{"compound": "amorphous HfO2 with 6.7 OH per nm²", "system": "reaction O-H* + Hf(NMe2)4 → O-Hf(NMe2)3* + HNMe2 (Hf(NMe2)4 = tetrakis(dimethylamido)hafnium) at a full inhibitor layer of pinacolborane (bound by HBpin + H* → BC6H12O2* + H2; 3.3 per nm²), less one molecule per cell,, 1.19 nm² cell, gas at 10 Pa", "method": "transition-state theory on optB88-vdW//r²SCAN+rVV10", "remark": "not checked against measurements; a surface atom is drawn up, over an unknown barrier; an unconfirmed saddle; one patch of a glass that a learned potential made; the separated products may be too high; with estimated vibrations", "lg(r_net / s⁻¹) per site, competing pathways excluded, T = 150 °C": -24.2, "lg(r_net / s⁻¹) per site, competing pathways excluded, T = 250 °C": -20.6, "lg(r_net / s⁻¹) per site, competing pathways excluded, T = 350 °C": -18.1}